Computed values

## In2Ag9Au (Cmmm), uniaxial [100] strain of -0.8%
PET-MAD-S 1.6 (machine-learned potential) results
E(ε) − E(0): 0.269 meV atom⁻¹
uniaxial stress (tension positive): -0.617 GPa

## CrO3 (chromium(VI) oxide) (Ama2), [001] axis strained by +1.5%, remaining dimensions unchanged
DFT (LDA) results
E(ε) − E(0): 0.259 meV atom⁻¹
uniaxial stress (tension positive): 0.402 GPa

## WTiLi2O6 (R3), uniaxial [0001] strain of -1.2%
DFT-PBE results
E(ε) − E(0): 1.004 meV atom⁻¹
uniaxial stress (tension positive): -2.338 GPa

## Al2PAs (P-4m2), +1.5% shear, axes [100] and [001]
PET-OMAD-S (machine-learned potential) results
E(ε) − E(0): 0.808 meV atom⁻¹
shear stress component: 0.777 GPa

## NiPtSi2 (Pmn21), (100)-plane biaxial strain: -1.6%
SevenNet-l3i5 (machine-learned potential) results
E(ε) − E(0): 3.005 meV atom⁻¹
average in-plane normal stress (+ tensile, − compressive): -2.162 GPa

## GaIn2As3 (P3m1), (0001)-plane biaxial strain: +3%
r2SCAN+D4 results
E(ε) − E(0): 17.95 meV atom⁻¹
average in-plane normal stress (+ tensile, − compressive): 3.504 GPa

## OsCa2H6 (Fm-3m), (110)-plane biaxial strain: -1%
MACE-MPA-0 (machine-learned potential) results
E(ε) − E(0): 0.849 meV atom⁻¹
average in-plane normal stress (+ tensile, − compressive): -1.287 GPa

## AlInAsSb (Pm), uniaxial [100] strain of +1.5%
PBE+D3 results
E(ε) − E(0): 1.499 meV atom⁻¹
uniaxial stress (tension positive): 1.085 GPa

## LiNbO3 (LN) (C2/m), uniaxial [010] strain of +0.5%
CHGNet 0.3.0+D3(BJ) (machine-learned potential) results
E(ε) − E(0): 0.124 meV atom⁻¹
uniaxial stress (tension positive): 0.425 GPa

## α-gallia, (0001)-plane biaxial strain: +1.5%
PET-MAD-S 1.6 (machine-learned potential) results
E(ε) − E(0): 6.404 meV atom⁻¹
average in-plane normal stress (+ tensile, − compressive): 6.948 GPa

## BaSrTi2O6 (BST50) (P4mm), (001)-plane biaxial strain: -0.8%
PET-MAD-S 1.6+D3(BJ) (machine-learned potential) results
E(ε) − E(0): 1.689 meV atom⁻¹
average in-plane normal stress (+ tensile, − compressive): -2.802 GPa

## beta-strontium disilicide (I41/amd), [001] axis strained by +2.4%, remaining dimensions unchanged
CHGNet 0.3.0 (machine-learned potential) results
E(ε) − E(0): 3.339 meV atom⁻¹
uniaxial stress (tension positive): 1.952 GPa

## Sn3Si7 (R3m), (0001)-plane biaxial strain: -0.8%
PET-OMat-S (machine-learned potential) results
E(ε) − E(0): 1.368 meV atom⁻¹
average in-plane normal stress (+ tensile, − compressive): -1.142 GPa

## W2CrAlN2 (P4mm), -1.5% biaxial strain in the (001) plane
SevenNet-0 (machine-learned potential) results
remark: doubtful: it relaxed to a cell whose proportions differ from the given one's by over 8%
E(ε) − E(0): 8.005 meV atom⁻¹
average in-plane normal stress (+ tensile, − compressive): -7.468 GPa

## Bi2Sb4Se2Te7 (Cm), (100)-plane biaxial strain: -1.5%
PET-MAD-S 1.6+D3(BJ) (machine-learned potential) results
E(ε) − E(0): 2.786 meV atom⁻¹
average in-plane normal stress (+ tensile, − compressive): -0.957 GPa

## GeSb2Te4 (GST124) (R-3m), uniaxial [1-100] strain of -1%
DFT (LDA) results
E(ε) − E(0): 0.339 meV atom⁻¹
uniaxial stress (tension positive): -0.420 GPa

## RbOH (rubidium hydroxide) (Cmcm), +4.5% shear, axes [010] and [001]
DFT-PBE results
E(ε) − E(0): 0.205 meV atom⁻¹
shear stress component: 0.091 GPa

## SnSi4C5 (P3m1), (0001)-plane biaxial strain: +1.5%
GFN1-xTB (tight binding) results
E(ε) − E(0): 7.782 meV atom⁻¹
average in-plane normal stress (+ tensile, − compressive): 6.964 GPa

## Mg2PtO4 (Imma), -0.75% uniaxial strain along [001]
PET-MAD-S 1.6 (machine-learned potential) results
E(ε) − E(0): 0.191 meV atom⁻¹
uniaxial stress (tension positive): -0.711 GPa

## Mo3W (P4/mmm), ε_biax = +1.5% in the (001) plane, all other strains zero
EAM (force field) results
E(ε) − E(0): 14.56 meV atom⁻¹
average in-plane normal stress (+ tensile, − compressive): 9.552 GPa

## Ga3Sc2AlN6 (P3m1), uniaxial [0001] strain of -2%
MACE-MPA-0 (machine-learned potential) results
E(ε) − E(0): 5.067 meV atom⁻¹
uniaxial stress (tension positive): -7.939 GPa

## LuNi4Sn (F-43m), +1% biaxial strain in the (001) plane
MACE-MPA-0 (machine-learned potential) results
E(ε) − E(0): 1.039 meV atom⁻¹
average in-plane normal stress (+ tensile, − compressive): 1.156 GPa

## Zr2SrBaO6 (P4/mmm), ε_biax = +2% in the (001) plane, all other strains zero
rigid-ion Morse (force field) results
E(ε) − E(0): 15.57 meV atom⁻¹
average in-plane normal stress (+ tensile, − compressive): 8.039 GPa

## wurtzite indium(III) phosphide (P63mc), [0001] axis strained by +3.6%, remaining dimensions unchanged
GFN1-xTB (tight binding) results
E(ε) − E(0): 12.81 meV atom⁻¹
uniaxial stress (tension positive): 4.209 GPa

## Al2GaScN4 (Pm), ε_biax = +4.5% in the (010) plane, all other strains zero
DFT-r2SCAN results
E(ε) − E(0): 59.40 meV atom⁻¹
average in-plane normal stress (+ tensile, − compressive): 16.72 GPa

## Fe2CoPd (P4/mmm), -2.4% uniaxial strain along [001]
SevenNet-l3i5 (machine-learned potential) results
remark: doubtful: it relaxed to a cell whose proportions differ from the given one's by over 8%
E(ε) − E(0): 1.801 meV atom⁻¹
uniaxial stress (tension positive): -1.628 GPa

## WMoS4, sheet, +0.5% biaxial strain in its plane
Stillinger-Weber (force field) results
E(ε) − E(0): 0.635 meV atom⁻¹
mean in-plane stress (σxx + σyy)/2 (negative in compression): 0.712 N/m

## half-Heusler BiCoZr, [001] axis strained by -1.5%, remaining dimensions unchanged
DFT-r2SCAN results
E(ε) − E(0): 3.844 meV atom⁻¹
uniaxial stress (tension positive): -4.150 GPa

## GaIn3As4 (R3m), (0001)-plane biaxial strain: +1.6%
DFT-r2SCAN results
E(ε) − E(0): 5.241 meV atom⁻¹
average in-plane normal stress (+ tensile, − compressive): 1.896 GPa

## W2CdMgO6 (Pmn21), ε_biax = -3.6% in the (010) plane, all other strains zero
PET-OMAD-S (machine-learned potential) results
E(ε) − E(0): 42.09 meV atom⁻¹
average in-plane normal stress (+ tensile, − compressive): -18.22 GPa

## SnGeSi2O8 (Pmmm), uniaxial [010] strain of +0.5%
rigid-ion Morse (force field) results
E(ε) − E(0): 0.243 meV atom⁻¹
uniaxial stress (tension positive): 1.625 GPa

## Ta2As3P (Cm), uniaxial [001] strain of +2%
PET-OMat-S (machine-learned potential) results
E(ε) − E(0): 4.655 meV atom⁻¹
uniaxial stress (tension positive): 4.070 GPa